Relaxed structures from a DFT study of interstitial H near the interface of Si2N2O on Si(001)

They can include metastable forms and reference structures, such as a clean host or a free molecule. Learned potentials proposed many of the starting structures, and made any amorphous part.

A periodic cell (H9N50O25Si161, charge -1), relaxed in HSE06:
245
Lattice="11.5491 0 0 0 11.5491 0 -0.0578 0.2343 28.0609" pbc="T T T"
O 7.343 7.487 0.095
N 11.328 0.228 0.164
N 3.507 3.327 0.366
Si 9.507 3.91 0.729
Si 6.544 11.5 0.676
Si 1.381 0.332 0.891
Si 5.101 3.693 0.941
Si 5.882 7.634 0.86
Si 1.362 7.761 0.909
Si 9.705 0.103 0.979
Si 10.477 7.806 1.011
Si 2.082 4.017 1.142
Si 1.894 9.806 2.037
Si 5.821 1.81 2.124
Si 9.626 5.867 2.093
Si 5.96 9.652 2.092
Si 5.583 5.714 2.191
Si 9.534 2.061 2.254
Si 9.759 9.682 2.254
Si 1.675 2.082 2.412
Si 1.924 5.977 2.366
Si 3.897 9.763 3.375
Si 3.809 1.917 3.49
Si 7.643 5.815 3.45
Si 7.634 1.993 3.6
Si 11.479 5.774 3.602
Si 7.784 9.623 3.566
Si 0.095 9.751 3.616
Si 11.366 2.044 3.747
Si 3.826 5.932 3.695
Si 3.829 0.045 4.889
Si 3.835 3.883 4.87
Si 7.674 3.942 4.903
Si 7.683 7.709 4.909
Si 11.538 7.768 4.913
Si 3.866 7.903 4.913
Si 7.701 11.582 4.913
Si 11.516 0.077 5.015
Si 11.481 3.948 5.054
Si 1.928 0.074 6.3
Si 5.759 0.064 6.258
Si 1.932 3.897 6.275
Si 5.744 3.94 6.252
Si 9.545 3.94 6.341
Si 1.925 7.791 6.273
Si 5.77 7.807 6.295
Si 9.607 7.754 6.288
Si 9.581 11.598 6.335
Si 5.763 2.012 7.612
Si 1.943 5.832 7.614
Si 5.738 5.849 7.633
Si 1.927 1.999 7.656
Si 9.581 1.998 7.668
Si 9.589 5.851 7.684
Si 1.901 9.702 7.66
Si 5.765 9.725 7.662
Si 9.578 9.675 7.68
Si -0.018 2.004 8.996
Si 3.85 2.026 8.999
Si 7.659 2.01 9.018
Si 0.01 5.808 8.979
Si 3.828 5.821 9.015
Si 7.654 5.84 9.02
Si 3.834 9.722 9.022
Si 11.528 9.694 9.019
Si 7.661 9.726 9.05
Si 0.009 7.727 10.324
Si 3.83 7.76 10.331
Si -0.021 0.095 10.363
Si 3.856 0.128 10.372
Si 7.647 0.117 10.408
Si -0.007 3.908 10.393
Si 3.838 3.912 10.418
Si 7.656 3.915 10.407
Si 7.646 7.769 10.352
Si 9.615 7.729 11.635
Si 9.604 0.115 11.721
Si 1.917 0.171 11.708
Si 5.726 7.734 11.708
Si 1.923 7.767 11.699
Si 5.734 0.182 11.797
Si 5.748 3.842 11.804
Si 1.9 3.905 11.795
Si 9.606 3.889 11.755
Si 9.622 9.661 12.939
Si 5.697 9.699 12.97
Si 1.91 9.756 12.955
Si 5.752 5.807 13.091
Si 1.927 5.871 13.112
Si 9.579 5.855 13.053
Si 1.84 2.007 13.226
Si 9.625 1.984 13.181
Si 5.566 2.024 13.326
Si 7.664 9.549 14.199
Si 3.784 9.709 14.338
Si -0.003 9.829 14.274
Si 11.496 5.983 14.389
Si 7.665 1.944 14.465
Si 3.866 5.813 14.499
Si 7.674 5.773 14.455
Si 11.49 2.035 14.673
Si 3.384 1.994 15.023
Si 7.661 11.386 15.573
Si 7.601 7.747 15.715
Si 3.773 7.813 15.714
Si -0.02 7.997 15.657
Si 0.017 4.173 15.843
H 2.079 1.935 15.944
Si 7.819 3.875 15.874
Si 11.441 11.499 15.932
Si 3.816 11.404 15.95
Si 3.822 4.07 16.115
Si 9.554 8.228 16.898
Si 5.873 10.67 16.892
Si 5.659 8.165 17.05
Si 1.846 7.87 17.086
Si 9.367 11.121 17.145
Si 5.908 3.675 17.219
Si 9.735 4.427 17.29
Si 1.816 4.657 17.331
Si 1.835 11.097 17.257
O 9.291 0.996 18.006
N 1.675 6.316 18.036
N 1.883 9.435 17.994
N 9.101 9.594 18.041
N 6.087 2.192 18.259
H 10.039 3.365 18.271
Si 9.768 6.588 18.449
O 5.331 7.249 18.418
O 1.508 3.513 18.498
N 1.931 0.646 18.621
N 6.319 4.684 18.631
Si 6.158 0.492 18.715
N 8.263 7.163 19.086
Si 1.734 2.205 19.41
Si 5.508 5.968 19.415
Si 8.849 1.451 19.482
Si 6.641 3.252 19.503
Si 8.303 8.857 19.463
N 11.014 7.047 19.644
N 4.861 11.214 19.602
Si 3.316 0.338 19.708
Si 1.109 6.56 19.68
Si 1.655 9.451 19.691
N 7.495 0.479 19.876
H 7.912 6.684 19.907
O 6.821 9.391 19.935
N 3.372 2.046 19.97
N 8.243 3.007 19.966
N 4.112 5.13 19.995
O 0.085 9.658 20.059
N 2.104 7.907 20.348
O 10.118 1.167 20.449
N 2.538 10.616 20.616
Si 4.118 3.413 20.654
Si 10.843 8.398 20.719
Si 5.515 10.018 20.742
O 5.708 3.116 20.843
N 1.341 5.316 20.785
O 6.263 6.474 20.828
N 0.807 2.491 20.933
N 9.227 8.798 20.936
Si 2.999 5.474 21.234
N 4.73 8.597 21.435
Si 7.492 0.338 21.587
Si 10.847 2.067 21.585
Si 8.434 3.257 21.674
O 10.043 3.49 21.787
Si 1.342 3.901 21.779
Si 3.078 8.132 21.801
N 3.058 3.88 21.872
N 6.025 11.139 21.991
H 7.695 4.429 22.121
Si 5.905 7.453 22.1
O -0.042 8.173 22.189
Si 2.425 10.771 22.286
N 8.706 10.978 22.343
N 8.039 1.768 22.488
N 3.07 6.582 22.509
Si 8.681 9.294 22.474
N 7.168 8.472 22.742
O 1.083 11.43 22.842
O 3.613 11.71 22.759
N 2.581 9.249 22.99
Si 5.137 0.32 23.228
N 10.753 1.419 23.208
Si 9.138 0.718 23.402
N 5.166 2.03 23.394
H 6.038 2.538 23.39
N 0.801 4.261 23.434
N 5.383 6.392 23.47
H 6.783 8.814 23.621
Si 11.087 8.069 23.747
Si 0.812 1.09 23.884
O 7.946 6.051 23.873
N 9.728 9.128 23.912
N 2.195 2.134 23.962
Si 3.775 5.976 23.984
N 10.524 6.496 23.958
Si 3.866 2.608 24.299
N 3.492 4.319 24.44
Si 11.313 5.096 24.425
Si 6.526 5.981 24.619
Si 2.18 9.348 24.642
Si 1.887 3.688 24.672
Si 9.204 5.937 24.837
N 0.867 8.206 24.847
N 5.419 11.359 24.827
H 1.747 10.68 24.944
N 8.53 11.578 24.907
N 9.873 4.353 25.029
H 5.199 10.424 25.14
O 6.548 4.493 25.26
Si 9.209 10.043 25.275
O 0.562 0.717 25.446
N 3.203 6.794 25.4
O 3.436 9.302 25.743
O 6.438 7.139 25.765
N 0.685 5.516 25.866
Si 1.509 6.978 25.869
N 4.126 2.081 25.968
Si 5.424 0.989 26.068
N 6.87 1.966 26.144
O 8.092 9.198 26.113
O 8.905 6.684 26.249
N 9.796 1.743 26.33
N 1.638 3.238 26.338
O 10.415 10.495 26.277
Si 8.261 0.987 26.371
Si 10.977 0.48 26.539
Si 9.766 3.435 26.457
Si 6.884 3.628 26.614
Si 7.7 7.717 26.603
Si 3.538 7.947 26.649
Si 2.944 2.434 27.148
Si 0.804 4.415 27.258
N 8.379 3.883 27.379
N 1.98 7.663 27.39
O 5.452 11.683 27.464
O 5.797 4.221 27.609
N 10.794 3.987 27.702
O 4.701 8.018 27.731
H 10.013 8.172 27.661
O 2.406 1.016 27.792
N 8.143 0.297 28.005

A periodic cell (H9N50O25Si161, charge -1), relaxed in HSE06:
245
Lattice="11.5491 0 0 0 11.5491 0 -0.0578 0.2343 28.0609" pbc="T T T"
O 7.343 7.487 0.094
N 11.326 0.229 0.163
N 3.505 3.327 0.366
Si 9.506 3.911 0.73
Si 6.544 11.5 0.676
Si 1.379 0.332 0.891
Si 5.1 3.693 0.941
Si 5.883 7.633 0.861
Si 1.36 7.76 0.91
Si 9.704 0.103 0.979
Si 10.475 7.805 1.012
Si 2.08 4.016 1.142
Si 1.891 9.806 2.038
Si 5.818 1.81 2.125
Si 9.624 5.866 2.094
Si 5.959 9.651 2.092
Si 5.582 5.713 2.191
Si 9.532 2.061 2.254
Si 9.757 9.682 2.255
Si 1.672 2.082 2.412
Si 1.92 5.976 2.366
Si 3.894 9.762 3.374
Si 3.806 1.915 3.49
Si 7.641 5.813 3.451
Si 7.632 1.992 3.6
Si 11.476 5.773 3.604
Si 7.782 9.621 3.567
Si 0.092 9.749 3.619
Si 11.363 2.042 3.748
Si 3.823 5.93 3.693
Si 3.826 0.044 4.888
Si 3.832 3.881 4.87
Si 7.672 3.94 4.904
Si 7.681 7.706 4.909
Si 11.533 7.765 4.917
Si 3.861 7.902 4.911
Si 7.699 11.581 4.913
Si 11.513 0.075 5.017
Si 11.477 3.946 5.055
Si 1.925 0.072 6.301
Si 5.756 0.062 6.257
Si 1.93 3.895 6.276
Si 5.741 3.937 6.252
Si 9.542 3.937 6.343
Si 1.923 7.788 6.273
Si 5.764 7.804 6.291
Si 9.602 7.75 6.294
Si 9.578 11.595 6.338
Si 5.762 2.01 7.612
Si 1.938 5.829 7.615
Si 5.734 5.848 7.631
Si 1.921 1.997 7.658
Si 9.58 1.995 7.67
Si 9.585 5.846 7.69
Si 1.896 9.699 7.66
Si 5.76 9.72 7.657
Si 9.575 9.672 7.682
Si 3.848 2.024 8.997
Si 7.655 2.007 9.019
Si 11.528 2.001 9.002
Si 0.007 5.8 8.984
Si 3.826 5.821 9.012
Si 7.646 5.833 9.023
Si 3.832 9.716 9.019
Si 7.654 9.72 9.046
Si 11.525 9.693 9.022
Si 0.001 7.723 10.322
Si 3.823 7.757 10.334
Si 3.84 0.124 10.367
Si 7.666 0.11 10.402
Si 11.513 0.092 10.368
Si -0.019 3.903 10.402
Si 3.825 3.91 10.415
Si 7.676 3.908 10.414
Si 7.641 7.764 10.351
Si 9.607 7.726 11.634
Si 9.601 0.147 11.742
Si 1.907 0.168 11.709
Si 5.721 7.729 11.707
Si 1.914 7.762 11.699
Si 5.738 0.135 11.768
Si 9.61 3.846 11.785
Si 1.894 3.9 11.797
Si 5.747 3.876 11.787
Si 9.617 9.668 12.925
Si 9.577 5.844 13.042
Si 5.694 9.683 12.984
Si 1.899 9.751 12.954
Si 5.751 5.814 13.107
Si 1.921 5.868 13.113
Si 1.938 2.002 13.229
Si 9.822 1.972 13.243
Si 5.764 2.01 13.26
Si 7.67 9.551 14.2
Si 3.77 9.708 14.338
Si -0.018 9.822 14.271
Si 11.487 6 14.385
Si 7.811 1.942 14.472
Si 3.857 5.801 14.504
Si 7.682 5.776 14.46
Si 3.823 1.991 14.688
Si 0.339 2.031 14.989
Si 7.656 11.387 15.578
Si 3.774 7.808 15.711
Si 7.6 7.752 15.718
Si -0.019 8.001 15.665
Si 7.821 3.877 15.881
Si -0.005 4.232 15.868
Si 3.786 11.458 15.902
H 1.613 2.012 15.959
Si 11.413 11.44 15.965
Si 3.802 3.995 16.069
Si 9.552 8.221 16.906
Si 5.84 10.693 16.873
Si 5.653 8.177 17.046
Si 1.86 7.872 17.09
Si 5.894 3.665 17.208
Si 9.348 11.105 17.158
Si 9.72 4.433 17.311
Si 1.794 4.659 17.325
Si 1.815 11.099 17.259
O 9.284 0.988 18.008
N 1.706 6.32 18.043
N 1.929 9.44 17.996
N 9.09 9.581 18.052
N 6.082 2.189 18.255
H 10.048 3.361 18.274
O 5.329 7.259 18.416
O 1.508 3.519 18.5
Si 9.763 6.584 18.462
N 1.931 0.648 18.62
N 6.301 4.683 18.617
Si 6.152 0.491 18.711
N 8.26 7.155 19.103
Si 1.733 2.208 19.409
Si 5.502 5.973 19.409
Si 8.843 1.452 19.479
Si 6.634 3.255 19.495
Si 8.298 8.849 19.472
N 11.022 7.048 19.642
N 4.858 11.214 19.601
Si 3.315 0.341 19.709
Si 1.118 6.562 19.681
Si 1.669 9.453 19.69
N 7.489 0.479 19.874
H 7.912 6.674 19.925
O 6.818 9.39 19.94
N 3.37 2.049 19.969
N 8.236 3.01 19.96
N 4.108 5.135 19.995
O 0.094 9.656 20.041
O 10.113 1.172 20.447
N 2.107 7.909 20.354
N 2.54 10.621 20.62
Si 4.115 3.417 20.651
Si 10.85 8.402 20.714
Si 5.512 10.018 20.745
O 5.705 3.12 20.838
N 1.341 5.319 20.788
O 6.257 6.473 20.825
N 0.805 2.493 20.932
N 9.234 8.8 20.937
Si 2.999 5.477 21.238
N 4.729 8.598 21.439
Si 7.488 0.338 21.586
Si 10.843 2.072 21.582
Si 8.428 3.258 21.668
O 10.037 3.494 21.782
Si 1.342 3.902 21.779
Si 3.079 8.134 21.807
N 3.058 3.882 21.873
N 6.022 11.14 21.992
H 7.689 4.43 22.117
Si 5.905 7.452 22.098
O -0.038 8.184 22.188
Si 2.425 10.774 22.29
N 8.703 10.979 22.342
N 8.036 1.769 22.484
N 3.069 6.583 22.514
Si 8.683 9.295 22.473
N 7.171 8.47 22.739
O 1.081 11.431 22.843
O 3.611 11.714 22.765
N 2.583 9.252 22.994
Si 5.136 0.322 23.23
N 10.751 1.423 23.205
Si 9.136 0.72 23.399
N 5.166 2.032 23.395
H 6.037 2.541 23.393
N 0.801 4.261 23.434
N 5.384 6.392 23.469
H 6.785 8.811 23.619
Si 11.089 8.073 23.745
Si 0.809 1.093 23.883
O 7.947 6.051 23.871
N 9.729 9.13 23.912
N 2.193 2.135 23.961
Si 3.776 5.977 23.986
N 10.526 6.499 23.954
Si 3.865 2.608 24.299
N 3.491 4.32 24.441
Si 11.314 5.099 24.424
Si 6.527 5.981 24.618
Si 2.18 9.352 24.645
Si 1.885 3.689 24.672
Si 9.205 5.941 24.834
N 0.868 8.209 24.848
N 5.42 11.36 24.828
H 1.747 10.683 24.948
N 8.529 11.581 24.905
N 9.873 4.357 25.029
H 5.201 10.425 25.141
O 6.548 4.494 25.26
Si 9.208 10.046 25.274
O 0.559 0.72 25.444
N 3.204 6.796 25.402
O 3.436 9.304 25.747
O 6.439 7.14 25.764
N 0.686 5.518 25.865
Si 1.51 6.979 25.869
N 4.124 2.081 25.968
Si 5.423 0.99 26.069
N 6.868 1.967 26.145
O 8.09 9.201 26.112
O 8.906 6.689 26.246
N 9.794 1.746 26.33
N 1.636 3.239 26.338
O 10.413 10.498 26.277
Si 8.26 0.989 26.37
Si 10.975 0.483 26.539
Si 9.765 3.439 26.456
Si 6.882 3.629 26.614
Si 7.7 7.719 26.602
Si 3.537 7.948 26.651
Si 2.942 2.433 27.148
Si 0.803 4.416 27.258
N 8.378 3.885 27.378
N 1.979 7.663 27.391
O 5.451 11.684 27.465
O 5.795 4.221 27.609
N 10.793 3.989 27.701
O 4.701 8.017 27.733
H 10.011 8.171 27.661
O 2.403 1.016 27.792
N 8.142 0.297 28.005

A periodic cell (H9N50O25Si161, net moment 1 μB), relaxed in HSE06:
245
Lattice="11.5491 0 0 0 11.5491 0 -0.0578 0.2343 28.0609" pbc="T T T"
O 7.343 7.485 0.093
N 11.323 0.23 0.163
N 3.503 3.323 0.366
Si 9.502 3.913 0.724
Si 6.543 11.498 0.672
Si 1.376 0.331 0.888
Si 5.097 3.693 0.936
Si 5.882 7.632 0.857
Si 1.357 7.76 0.907
Si 9.701 0.103 0.976
Si 10.473 7.805 1.008
Si 2.078 4.016 1.138
Si 1.889 9.805 2.033
Si 5.817 1.809 2.118
Si 9.621 5.867 2.089
Si 5.959 9.65 2.088
Si 9.53 2.062 2.249
Si 5.581 5.712 2.186
Si 9.755 9.682 2.251
Si 1.671 2.082 2.408
Si 1.919 5.975 2.362
Si 7.639 5.813 3.446
Si 3.893 9.76 3.366
Si 3.805 1.913 3.481
Si 7.63 1.991 3.594
Si 11.474 5.772 3.597
Si 7.781 9.62 3.562
Si 0.091 9.748 3.613
Si 11.361 2.041 3.741
Si 3.822 5.929 3.687
Si 3.825 0.043 4.879
Si 3.831 3.879 4.86
Si 7.67 3.939 4.896
Si 7.678 7.705 4.905
Si 11.533 7.764 4.909
Si 3.86 7.9 4.901
Si 7.697 11.58 4.906
Si 11.512 0.074 5.009
Si 11.477 3.945 5.048
Si 5.754 0.061 6.248
Si 5.738 3.936 6.243
Si 1.926 0.07 6.291
Si 1.93 3.893 6.266
Si 9.541 3.937 6.332
Si 9.603 7.749 6.283
Si 1.924 7.786 6.263
Si 5.76 7.802 6.284
Si 9.577 11.593 6.327
Si 1.924 1.996 7.646
Si 5.757 2.009 7.603
Si 1.941 5.828 7.603
Si 5.727 5.844 7.623
Si 1.899 9.696 7.648
Si 5.752 9.72 7.649
Si 9.58 1.994 7.657
Si 9.586 5.844 7.678
Si 9.576 9.671 7.671
Si 3.847 2.023 8.992
Si 7.656 2.006 9.003
Si 11.529 2 8.985
Si 0.011 5.804 8.968
Si 3.822 5.818 9.009
Si 7.644 5.84 9.005
Si 3.827 9.716 9.016
Si 7.65 9.707 9.028
Si 11.529 9.685 9.006
Si -0.017 0.088 10.343
Si 0.004 7.721 10.314
Si 3.822 7.756 10.327
Si 7.637 7.762 10.345
Si 3.835 0.128 10.366
Si 7.644 0.101 10.373
Si -0.001 3.903 10.379
Si 3.82 3.905 10.414
Si 7.656 3.912 10.388
Si 9.607 7.721 11.62
Si 1.903 0.162 11.716
Si 9.614 3.906 11.734
Si 5.718 7.726 11.701
Si 1.913 7.76 11.69
Si 9.603 11.624 11.681
Si 5.736 0.125 11.763
Si 1.89 3.906 11.805
Si 5.746 3.883 11.783
Si 9.615 9.645 12.933
Si 1.901 9.742 12.952
Si 5.691 9.676 12.982
Si 9.603 1.963 13.068
Si 5.747 5.818 13.107
Si 1.923 5.875 13.112
Si 9.57 5.859 13.05
Si 1.925 2.003 13.234
Si 5.766 2.009 13.238
Si 7.663 9.541 14.199
Si 3.769 9.703 14.337
Si -0.014 9.819 14.267
Si 11.489 6.01 14.379
Si 7.777 1.938 14.528
Si 3.854 5.803 14.505
Si 7.674 5.779 14.462
Si 3.836 1.989 14.672
Si 0.462 2.046 15.134
Si 7.653 11.364 15.589
Si 3.77 7.807 15.715
Si 7.596 7.752 15.728
Si -0.022 8.005 15.676
Si 7.818 3.893 15.898
Si -0.017 4.267 15.889
Si 3.784 11.454 15.898
Si 11.411 11.42 15.974
H 1.676 2.036 16.07
Si 3.8 3.996 16.065
Si 9.547 8.219 16.915
Si 5.831 10.693 16.886
Si 1.861 7.872 17.099
Si 5.647 8.175 17.052
Si 5.886 3.661 17.219
Si 9.341 11.106 17.175
Si 9.71 4.438 17.336
Si 1.797 4.671 17.342
Si 1.818 11.087 17.272
O 9.28 0.995 18.005
N 1.931 9.438 18.001
N 1.706 6.324 18.052
N 9.088 9.582 18.055
N 6.08 2.189 18.255
H 10.059 3.353 18.275
O 5.323 7.257 18.416
O 1.503 3.514 18.492
Si 9.762 6.589 18.478
N 1.927 0.651 18.616
N 6.296 4.684 18.615
Si 6.149 0.493 18.722
N 8.255 7.159 19.103
Si 1.729 2.209 19.416
Si 5.496 5.973 19.415
Si 8.842 1.456 19.484
Si 6.634 3.256 19.498
Si 8.294 8.852 19.482
N 11.019 7.048 19.649
N 4.854 11.213 19.602
Si 3.312 0.342 19.714
Si 1.116 6.565 19.696
Si 1.665 9.453 19.7
N 7.489 0.48 19.873
H 7.898 6.679 19.923
O 6.812 9.393 19.934
N 3.368 2.05 19.964
N 8.236 3.015 19.957
N 4.104 5.133 19.995
O 0.087 9.655 20.033
O 10.116 1.172 20.441
N 2.104 7.911 20.359
N 2.533 10.625 20.621
Si 4.114 3.415 20.656
Si 10.846 8.407 20.721
O 5.704 3.118 20.836
N 1.34 5.315 20.788
O 6.256 6.474 20.823
Si 5.509 10.018 20.751
N 0.804 2.493 20.931
N 9.229 8.802 20.94
Si 2.998 5.474 21.243
N 4.726 8.596 21.437
Si 7.488 0.339 21.589
Si 10.841 2.07 21.584
Si 8.429 3.262 21.671
O 10.038 3.495 21.776
Si 1.34 3.899 21.786
Si 3.078 8.133 21.815
N 3.057 3.879 21.875
N 6.02 11.142 21.99
H 7.688 4.434 22.115
Si 5.903 7.451 22.102
O -0.038 8.192 22.19
Si 2.423 10.777 22.294
N 8.703 10.98 22.34
N 8.037 1.77 22.48
N 3.066 6.582 22.515
Si 8.679 9.297 22.48
N 7.166 8.473 22.739
O 1.078 11.433 22.843
O 3.61 11.72 22.754
N 2.584 9.255 22.997
Si 5.133 0.327 23.23
N 10.749 1.424 23.204
Si 9.135 0.721 23.401
N 5.163 2.037 23.391
H 6.036 2.542 23.411
N 0.797 4.26 23.433
N 5.382 6.391 23.468
H 6.783 8.805 23.623
Si 11.087 8.075 23.749
Si 0.808 1.095 23.885
O 7.944 6.053 23.867
N 10.524 6.5 23.949
N 9.725 9.131 23.914
N 2.19 2.138 23.96
Si 3.775 5.976 23.99
Si 3.862 2.61 24.3
N 3.487 4.321 24.442
Si 11.31 5.099 24.42
Si 6.526 5.98 24.617
Si 2.177 9.355 24.649
Si 1.882 3.692 24.675
Si 9.202 5.943 24.831
N 0.866 8.21 24.848
N 5.418 11.362 24.825
H 1.744 10.688 24.946
N 8.526 11.582 24.904
N 9.87 4.358 25.024
H 5.207 10.424 25.135
O 6.545 4.492 25.255
Si 9.204 10.047 25.277
O 0.556 0.721 25.445
N 3.203 6.798 25.401
O 6.437 7.14 25.761
O 3.431 9.306 25.751
N 0.688 5.514 25.858
Si 1.508 6.978 25.868
N 4.121 2.08 25.967
Si 5.419 0.989 26.069
N 6.865 1.967 26.144
O 8.085 9.203 26.113
O 8.906 6.691 26.242
N 9.792 1.748 26.328
N 1.633 3.235 26.339
O 10.41 10.499 26.278
Si 8.257 0.991 26.369
Si 10.972 0.484 26.538
Si 9.761 3.44 26.453
Si 6.879 3.63 26.611
Si 7.698 7.72 26.6
Si 3.535 7.949 26.651
Si 2.939 2.43 27.147
Si 0.8 4.415 27.255
N 8.374 3.887 27.375
N 1.976 7.661 27.39
O 5.448 11.681 27.463
O 5.791 4.224 27.604
N 10.789 3.993 27.698
O 4.699 8.016 27.733
H 10.009 8.172 27.657
O 2.402 1.013 27.791
N 8.14 0.297 28.003
